1. FeTi in Pm-3m: GGA-PBE (remark: without LO-TO splitting) highest zone-center phonon 244 cm⁻¹
2. NbTaO<sub>5</sub> in P1, ordered, space group P1, 67% unlike pairs: GGA-PBE (remark: doubtful: the cells may differ in a second way, such as a distortion that only some of them made, so their differences needn't come from the stated change) energy relative to the Pm order -9.329 meV/atom